Calculated properties

magnesium cobalt oxide (MgCo2O3) in Cmc2_1
functional: HSE
theoretical direct band gap: 2.97 eV
crystal density: 4.42 g/cm^3

Sr5PtC2S2 in C2/m
functional: r²SCAN
formation energy per atom: -1.22 eV atom⁻¹

Cd3SeS2 in P-3m1
functional: G0W0@r²SCAN (with r²SCAN's spin-orbit coupling added)
theoretical direct QP gap (G₀W₀+SOC): 1.54 eV
theoretical G₀W₀+SOC gap difference Eg(direct) − Eg(fundamental): 0.78 eV

Ti-In compound Ti2In in P6_3/mmc
functional: GGA-PBEsol
elastic shear modulus: 51 GPa
Young's modulus E: 134 GPa